Compound	Case	Theory	Remark	Result
scission of surface-bound CHCO into surface-bound CH and CO on W(110)	-	harmonic transition-state theory on r2SCAN+rVV10//rev-vdW-DF2	the same calculation in rev-vdW-DF2 missed its lab check on barriers	log10 of the forward rate constant in s⁻¹ at 200 °C 4.6; log10 of the forward rate constant in s⁻¹ at 300 °C 6.1; log10 of the forward rate constant in s⁻¹ at 400 °C 7.2; log10 of the reverse reaction rate per site in s⁻¹ at unit coverages and 300 °C 0.8
reaction chain-C6* → 2 CCC* on Si-terminated tetragonal MoSi2(112)	chain-C6: a chain of bare carbon atoms	harmonic transition-state theory on optB88-vdW//rev-vdW-DF2	the same calculation in rev-vdW-DF2 missed its lab check on barriers; the surface itself rearranges	log10 of the reverse reaction rate per site in s⁻¹ at unit coverages and 300 °C -6.3
Σ3 (552)/(112)[11̄0] ATGB in fcc Al	-	PBEsol	the same calculation in r2SCAN missed its lab check; sensitive to the k-points	GBE (grain boundary energy) 0.198 J/m2
atomic N adsorbed on Al/Co-terminated CoAl(110)	-	RPBE//rev-vdW-DF2	the same calculation in rev-vdW-DF2 missed its lab check	E_form using NH₃ gas and H₂ gas as references 0.61 eV
a free-standing (111) film of 8 cation layers cut from polar orthorhombic (Pca21) HfO2	polar axis c, with 1 × (OH⁻ added on the positive face and H⁺ added on the negative face) per 45 Å² cell	r2SCAN+rVV10	not checked against measurements	mean cation–anion bond length in cation layer 1 (numbered from the positively polarized face) 2.135 angstrom; mean cation–anion bond length in cation layer 2 (numbered from the positively polarized face) 2.131 angstrom; mean cation–anion bond length in cation layer 3 (numbered from the positively polarized face) 2.132 angstrom; mean cation–anion bond length in cation layer 4 (numbered from the positively polarized face) 2.131 angstrom; mean cation–anion bond length in cation layer 5 (numbered from the positively polarized face) 2.131 angstrom; mean cation–anion bond length in cation layer 6 (numbered from the positively polarized face) 2.131 angstrom
Al(CH3)I adsorbed on Mo(110)	-	r2SCAN+rVV10//rev-vdW-DF2	the same calculation in rev-vdW-DF2 missed its lab check; an adsorbate has partly split; a pose with a barely broken bond is lower; some starts fell apart, so it may be short-lived	formation energy referenced to solid Al and gas-phase CH₄, HI and H₂ -3.19 eV
hydroxyl-covered (0001) face of alpha-Al₂O₃ bearing 15.3 bridged OH groups per square nanometre	adsorbed product of the step O-H* + O-TiCl3* → (O)2TiCl2* + HCl (earlier: TiCl4 binds at O-H and loses Cl as HCl), areal coverage of 0.73 per square nanometer	r2SCAN on r2SCAN+rVV10 geometries	the product may have lower forms	ΔE_vac (adsorbate-covered minus adsorbate-free surface) 1.42 eV
amorphous-phase GaF₃	reaction Ga* + F* + CH4(g) → Ga(CH3)* + HF(g) at a top Ga atom (originally bonded to 5 F), 1.39 nm² supercell	rev-vdW-DF2//r2SCAN+rVV10	not checked against measurements; one site of one small amorphous model	ΔE_rxn for the ligand-uptake step 0.26 eV
a-InGaZnO₄ model prepared by cooling at 3 K/ps	O atom (neighbours Ga at 1.90 Å (which has 4 O), Ga at 2.06 Å (5 O), In at 2.17 Å (5 O), In at 2.27 Å (5 O); 3.26 Å from the defect) at an O vacancy (charge +2; the missing O was bonded to 1 In, 1 Ga and 2 Zn; nearest metals Zn at 2.1 Å, Zn at 2.2 Å, Ga at 2.2 Å, In at 2.3 Å and Ga at 2.9 Å), 1 eV broadening applied, energy calibrant: measured ZnO peak	r2SCAN with half a core hole	such values missed their lab check; a learned potential made the glass	oxygen K-edge XAS onset (0.25 Mb cross-section threshold) 532.10 eV; intensity-weighted mean energy of the O K-edge absorption (528–548 eV) 538.86 eV; O K-edge XANES peak energy (peak 1 of 3) 533.8 eV; O K-edge photoabsorption peak location (no. 2 of 3) 537.3 eV; hν at O K-edge XAS peak 3 of 3 545.5 eV
C at the [12̄10](101̄3) STGB in hcp Ru (tilt axis [12̄10], boundary plane (101̄3))	solute coverage of one atom per 0.67 nm²	RPBE	only its sign in r2SCAN was checked against measurements	Rice-Wang change in work of separation per solute atom, solute at its most stable site on either fracture surface (negative if embrittling) -0.34 eV
gaseous SnMe2(OAc)	name: (acetato)dimethyltin	ωB97M-V//ωB97X-D3(BJ)	not checked against measurements	adiabatic electron affinity (anion optimises to a rearranged structure) 2.19 eV
baddeleyite (zirconium(IV) oxide)	carbon–titanium complex (C_{O}–Ti_{Zr}), C1-symmetric defect at the 4-fold O site, q = -2	RPBE at r2SCAN's lattice	the structure may be metastable in r2SCAN	C-Ti bond distance at the defect site 1.896 angstrom